According to HSE06, Cs2SrCaCl6 (cesium strontium calcium chloride) [Fm-3m] has a density of 2.915 g/cm³, a mean distance to the nearest neighbour of 2.976 Å, a lattice constant a of 11.14 Å and a mean distance from the Cl site to its 2 nearest neighbours of 2.784 Å. According to r2SCAN, CdZn3STe3 [Amm2] has a density of 5.420 g/cm³, a mean distance to the nearest neighbour of 2.519 Å, a lattice constant a of 4.294 Å, a lattice constant b of 8.521 Å, a lattice constant c of 12.11 Å and a mean distance from Zn to its 4 nearest neighbours of 2.595 Å. According to PBEsol, BaMgAg2Au intermetallic [Imm2] has a density of 7.984 g/cm³, a mean distance to the nearest neighbour of 2.889 Å, a lattice constant a of 4.239 Å, a lattice constant b of 4.424 Å, a lattice constant c of 12.74 Å and a mean distance from the Au site to its 5 nearest neighbours of 2.803 Å. According to r2SCAN, FeIr3Rh intermetallic [Cm] (remark: not the ground state) has a density of 17.71 g/cm³, a mean distance to the nearest neighbour of 2.661 Å, a lattice constant a of 8.483 Å, a lattice constant b of 3.827 Å, a lattice constant c of 5.994 Å and a β of the conventional cell of 134.9 °. According to HSE06, BaRhPO6 [P312] has a density of 5.105 g/cm³, a mean distance to the nearest neighbour of 1.839 Å, a lattice constant a of 4.903 Å, a lattice constant c of 5.738 Å and a mean distance from the P site to its 6 nearest neighbours of 1.706 Å. According to r2SCAN, PtRuCuAl3 intermetallic [Pmm2] has a density of 7.556 g/cm³, a mean distance to the nearest neighbour of 2.470 Å, a lattice constant a of 3.987 Å, a lattice constant b of 3.995 Å, a lattice constant c of 6.080 Å and a mean distance from the Ru site to its 10 nearest neighbours of 2.748 Å. According to r2SCAN, Cs3KRb2Au3F3 [Cm] has a density of 5.474 g/cm³, a mean distance to the nearest neighbour of 2.860 Å, a lattice constant a of 7.397 Å, a lattice constant b of 12.86 Å, a lattice constant c of 8.371 Å and a β of the conventional cell of 106.8 °. According to r2SCAN, KLiAl2Si2 (potassium lithium aluminum silicide) [P4mm] has a density of 1.883 g/cm³, a mean distance to the nearest neighbour of 2.737 Å, a lattice constant a of 4.065 Å and a lattice constant c of 8.335 Å. At the r2SCAN level, Cu2ZnBr4 [I-42m] shows a density of 4.783 g/cm³, a mean distance to the nearest neighbour of 2.434 Å, a lattice constant a of 5.670 Å, a lattice constant c of 11.06 Å and a mean distance from the Br site to its 3 nearest neighbours of 2.442 Å. According to r2SCAN, V2Ga intermetallic [I4/mmm] has a density of 6.938 g/cm³, a mean distance to the nearest neighbour of 2.567 Å, a lattice constant a of 3.123 Å, a lattice constant c of 8.426 Å and a mean distance from the Ga site to its 14 nearest neighbours of 2.806 Å. According to r2SCAN, Cs2TaOBr3Cl2 [Fmm2] has a density of 4.285 g/cm³, a mean distance to the nearest neighbour of 2.624 Å, a lattice constant a of 10.30 Å, a lattice constant b of 10.46 Å, a lattice constant c of 11.13 Å and a mean distance from Cl to its nearest neighbour of 2.405 Å. According to r2SCAN, RuPt4 [I4/m] has a density of 19.64 g/cm³, a mean distance to the nearest neighbour of 2.738 Å, a lattice constant a of 6.181 Å, a lattice constant c of 3.901 Å and a mean distance from the Ru site to its 12 nearest neighbours of 2.755 Å. At the rev-vdW-DF2 level, SbSeCl [R3m] shows a density of 4.597 g/cm³, a mean distance to the nearest neighbour of 2.823 Å, a lattice constant a of 3.991 Å, a lattice constant c of 18.56 Å and a mean distance from the Sb site to its 6 nearest neighbours of 2.840 Å. According to HSE06, Cs2SrSnTe4 (cesium strontium tin telluride) [I-42m] has a density of 4.653 g/cm³, a mean distance to the nearest neighbour of 3.102 Å, a lattice constant a of 9.297 Å, a lattice constant c of 8.113 Å and a mean distance from the Cs site to its 14 nearest neighbours of 4.205 Å. According to r2SCAN, In2Ga2As3P [R3m] has a density of 5.130 g/cm³, a mean distance to the nearest neighbour of 2.469 Å, a lattice constant a of 4.122 Å, a lattice constant c of 41.23 Å, a mean distance from P to its nearest neighbour of 2.315 Å and a mean distance from As to its nearest neighbour of 2.407 Å. According to r2SCAN, Li2CdSiTe4 [I-42m] has a density of 4.512 g/cm³, a mean distance to the nearest neighbour of 2.620 Å, a lattice constant a of 6.223 Å, a lattice constant c of 12.64 Å and a mean distance from the Li site to its 4 nearest neighbours of 2.729 Å.